Computed values

1. loss of a neutral Ba atom from gaseous BaH⁺ to give H⁺: ωB97M-V//ωB97X-D3(BJ) (remark: not checked against measurements) dissociation energy at 0 K 10.78 eV
2. p(2×1)-O/Mo(110) (0.5 ML, threefold hollow), O atom (bonded to C) of intact adsorbed tricarbonyl(1,3-cyclohexadiene)ruthenium, coverage 0.89 per nm²: r2SCAN ΔSCF on r2SCAN+rVV10 geometries (remark: its lab check passed, but had no case like this; at best metastable, as a reacted form is lower) O 1s BE (vs. EF, one-point calibration to experiment) 532.95 eV
3. dissociative ionization of gaseous MoSF3 into MoSF2 + F⁺ + 2 e⁻ by electron impact: r2SCAN-D4//ωB97X-D3(BJ) (remark: not checked against measurements) Eth (thermochemical, 0 K) 22.36 eV
4. silanol-terminated SiO2(101) in the α-cristobalite structure, αOH = 4.9 OH/nm² (single silanols only), reaction O-SiMe2(NMe2)* + O3 → O-SiMe(NMe2)(CH2-OOOH)* (oxidant's insertion; following O-H* + SiMe2(NMe2)2 → O-SiMe2(NMe2)* + HNMe2; the grafted Si is bonded to one O of the surface), 1.63 nm² cell: HSE06-D3(BJ)//r2SCAN+rVV10 (remark: not checked against measurements; one determinant describes ozone poorly) ΔETS with reactants at infinite separation as reference 0.62 eV, reverse barrier 2.34 eV
5. Mo5Si3 in I4/mcm, 0.2 at.% excess Mo: RPBE + transition-state theory with r2SCAN vibrations (remark: the same calculation in r2SCAN missed its lab check on diffusion in compounds; a lower path may exist) Arrhenius activation energy of the basal-plane mass-transport diffusion coefficient of complete formula units (not a tracer coefficient) at 300 °C 4.86 eV, log10[Df.u. (cm² s⁻¹)] for net mass transport, not tracer diffusion, at 100 °C, ⊥ c -65.9, log10[Df.u. (cm² s⁻¹)] for net mass transport, not tracer diffusion, at 300 °C, ⊥ c -43.0, log10[Df.u. (cm² s⁻¹)] for net mass transport, not tracer diffusion, at 400 °C, ⊥ c -36.6
6. amorphous Ga-Zn oxide (Ga:Zn = 1:5), O atom (neighbours Zn at 1.93 Å (which has 4 O), Zn at 1.97 Å (4 O), Zn at 2.02 Å (4 O), Zn at 2.05 Å (4 O)), defect-free, quenched sample 2: LAK ΔSCF on r2SCAN geometries (remark: not checked against measurements; a learned potential made the glass) O 1s binding energy relative to the average for oxygen in the defect-free film 0.46 eV
7. am-InGaZnO4, In atom (with a share of the trapped electrons; neighbours O at 2.06, 2.14 and 2.25 Å; nearest metal Ga at 2.68 Å; 2.27 Å from the defect) at an O vacancy (charge 0; the missing O was bonded to 1 In, 1 Ga and 2 Zn; nearest metals Ga at 1.8 Å, In at 2.3 Å, Zn at 2.5 Å, Zn at 2.5 Å and Zn at 3.2 Å): LAK on r2SCAN geometries (remark: such values missed their lab check, which had only other elements; a learned potential made the glass) indium-115 quadrupolar coupling C_Q -429 MHz, EFG asymmetry parameter η 0.44
8. bcc Mo(110) metal-to-metal contact with an interfacial layer of melt-quenched W2C, ca. 10 Å thick, the lowest in energy of 3 small samples, listed from the bottom up, close-packed rows parallel: RPBE (remark: the same calculation in r2SCAN missed its lab check; a learned potential made the glass; the film has reacted with the leads) unrelaxed work of separation at the weakest rigid cut 5.07 J/m2, relaxed work of separation at the weakest unrelaxed cut 4.11 J/m2, W_sep (rigid), lower Mo to W2C 5.94 J/m2, unrelaxed work of separation of the W2C/upper Mo interface 5.83 J/m2
9. amorphous In-Ga-O with In:Ga = 1:2, In atom (with a share of the trapped electrons; neighbours O at 2.20, 2.20, 2.22 and 2.40 Å; nearest metal Ga at 2.91 Å; 1.76 Å from the defect) at an O vacancy (charge 0; the missing O was bonded to 1 In and 3 Ga; nearest metals In at 1.8 Å, Ga at 1.9 Å, Ga at 2.3 Å, Ga at 2.3 Å and Ga at 3.2 Å): LAK on r2SCAN geometries (remark: such values missed their lab check, which had only other elements; a learned potential made the glass) indium-115 quadrupolar coupling C_Q 359 MHz, EFG asymmetry parameter η 0.83
10. rutile TiO2 with 2 Ti replaced by Dy and 1 oxygen vacancy in a supercell of 12 formula units, lowest arrangement found, stress-free, space group P1, the ideal rutile cell's axes a ≤ b, single domain at 0 K and fixed strain: LDA (remark: the same calculation in r2SCAN+rVV10 missed its lab check; the rutile cell is partly reconstructed; the rutile cell can't hold a distortion that may lower it; the cell is polar, so this may be a frozen ferroelectric's response; undoped rutile TiO2 comes out much too soft) dielectric constant along c between fields of ±1 MV/cm 124, field-induced polarisation along c at 1 MV/cm, stiffer sense 7.79 μC/cm², stored energy density U for a 1 MV/cm field in the less polarizable sense of the c axis 3.38 J/cm³, dielectric polarization induced by a c-axis bias of 1 MV/cm of the softer polarity 13.96 μC/cm², stored energy density W at E = 1 MV/cm (E ∥ c, softer sense) 5.29 J/cm³
11. β-Si3N4(0001) (NH2: 6.0 nm⁻², NH: 6.0 nm⁻²), gain peak (mostly the bend of NH bonded to two Si; the 3rd highest in wavenumber of 3 such) in the infrared difference spectrum (after less before, reacting groups only, field normal to the surface, 20 cm-1 line width) of the step N-H* + SiH2I2 → N-SiH2I* + HI, 1.5 nm² cell: r2SCAN+rVV10 (remark: such values missed their lab check in r2SCAN+rVV10; the product may have lower forms) harmonic vibrational frequency 1177 1/cm
12. fcc Pt, substitutional Sc atom: PBEsol (remark: this method missed its lab check) change in defect formation energy at -1.5% volumetric strain under hydrostatic deformation 48 meV, change in defect formation energy at +1.5% volumetric strain under hydrostatic deformation -50 meV, formation energy relative to the unstrained crystal at -2% biaxial strain in the (111) plane 93 meV, formation energy relative to the unstrained crystal at +2% biaxial strain in the (111) plane -6 meV, formation energy relative to the unstrained crystal at -1% strain under [100] uniaxial stress 6 meV, formation energy relative to the unstrained crystal at +1% strain under [100] uniaxial stress -5 meV
13. thermal ALD of Al3Sc on Al/Sc-terminated Al3Sc(111) from ScCp3, then AlH3(N(CH3)3), doses: 10 Pa for 2 s then 100 Pa for 10 s, with 5 s purges: a mean-field microkinetic model on RPBE//rev-vdW-DF2 (worse than guessing on published processes) (remark: this model missed its lab check; the precursor already loosens a ligand as it lands; the model has no sink for the precursor's carbon, so any that stays limits growth; saturation is unsure, as dense layers rebuild the surface; the cycles deposit an excess of the co-reactant's metal; the co-reactant alone keeps depositing its own metal) net growth per cycle (GPC) of Al at 100 °C 19000 atoms/nm², net growth per cycle (GPC) of Sc at 100 °C 0.00 atoms/nm², net growth per cycle (GPC) of Al at 200 °C 1.1e+06 atoms/nm², net growth per cycle (GPC) of Sc at 200 °C 0.00 atoms/nm², net growth per cycle (GPC) of Al at 300 °C 7.8e+06 atoms/nm², net growth per cycle (GPC) of Sc at 300 °C 0.00 atoms/nm²
14. Si2Cl6 adsorbed on Si-terminated CoSi2(111): rev-vdW-DF2 (remark: this method missed its lab check on binding energies) ΔG of adsorption at 200 °C and a pressure of 10 Pa, harmonic adsorbate model 0.83 eV, ΔG of adsorption at 300 °C and a pressure of 10 Pa, harmonic adsorbate model 1.09 eV, ΔG of adsorption at 400 °C and a pressure of 10 Pa, harmonic adsorbate model 1.34 eV
15. single Mo adatom on the Ta(110) surface whose outermost layer is one-quarter Pd: transition-state theory on PBEsol with r2SCAN+rVV10's prefactor (remark: not checked against measurements; the added element's arrangement is assumed) per-path rate constant for hopping in the lowest-barrier direction at 25 °C 3e-07 s⁻¹, per-path rate constant for hopping in the lowest-barrier direction at 100 °C 0.0022 s⁻¹, per-path rate constant for hopping in the lowest-barrier direction at 250 °C 59 s⁻¹, per-path rate constant for hopping in the lowest-barrier direction at 400 °C 17000 s⁻¹
16. gaseous PbF3, name: lead trifluoride: r2SCAN-D4//ωB97X-D3(BJ) (remark: not checked against measurements) vertical ionization potential 11.68 eV, AIE 10.96 eV, electron affinity at the fixed neutral geometry 4.20 eV, EA (adiabatic) 4.77 eV, vertical photodetachment energy of the anion 5.01 eV
17. aqueous cleavage of the Si-O bond of SiF-O at a corner of the cube Si8O12, whose other corners bear H (a cluster model of SiO2) by water, 3 further explicit waters, in pure water, an alternative to the lowest path found, associative path: r2SCAN-D4/SMD//B3LYP-D4 (remark: this method missed its lab check) Δ‡G at 25 °C (greatest increase from the reactants or any preceding local minimum) 58.3 kJ/mol
18. beta-Ga2O3 in C2/m, interstitial Cl atom: HSE06 (remark: a lower state may be missing; this method missed its lab check) maximum stable charge state, q_max 1 e, minimum stable charge q_min -1 e
19. gaseous HfCpMe⁺, doublet, cation of: (cyclopentadienyl)(methyl)hafnium: ωB97X-D3(BJ) ZPE 3.241 eV
20. Be + Bi system (two neutral atoms in free space), lowest electronic state found, head-on collision, by centre-of-mass energy: scalar-relativistic CCSD(T) (remark: not checked against measurements) minimum interatomic separation R_min in a collision at 300 eV 0.629 Å, minimum interatomic separation R_min in a collision at 1000 eV 0.4107 Å
21. Ir(111)-(2×2) with 0.25 ML of O in fcc sites, Si atom (bonded to O and 3 Ir of the surface) of reacted SiH3 (split into Si (on Ir and O), OH (with O from the slab, with no bond to the surface) and 2 × H (on Ir)), coverage 0.98 per nm²: RPBE ΔSCF on r2SCAN+rVV10 geometries (remark: not checked against measurements; other products may be lower) silicon 2p3/2 core-electron binding energy shift (ΔCEBE) from Si bonded to 4 H in gaseous SiH4, after addition of the work function of the surface without adsorbate -1.21 eV
22. N_Nb in the outermost atomic layer of Nb(110), N relaxes off the site: r2SCAN+rVV10 on rescaled rev-vdW-DF2 geometries (remark: the same calculation in rev-vdW-DF2 missed its lab check on pure metals) reaction energy of N-for-Nb substitution by NH3 gas, with 3/2 H2(g) and solid Nb as by-products -0.57 eV, E_segr from a like site at 4.6 Å depth to this site (negative if exothermic) -1.27 eV
23. reaction H2O + Si(OH)3(NHSiF3) → Si(OH)3(NH2) + SiF3(OH) in aqueous solution, undissociated molecules at 1 mol/L in pure water, no explicit solvent: r2SCAN-D4/SMD//B3LYP-D4 (remark: checked against only a few measurements) ΔG of reaction (25 °C) -34.2 kJ/mol
24. amorphous Ga-Zn oxide (Ga:Zn = 5:1), Ga atom (bonded to 5 O; to 4 O without the defect; 3.61 Å from the defect) at an O vacancy (charge +2; the missing O was bonded to 4 Ga; nearest metals Ga at 1.9 Å, Ga at 2.1 Å, Ga at 2.2 Å, Ga at 2.4 Å and Ga at 3.6 Å): HSE06 on r2SCAN geometries (remark: such values missed their lab check; a learned potential made the glass; the sign means little, as η is near 1) gallium-71 quadrupolar coupling C_Q -15.9 MHz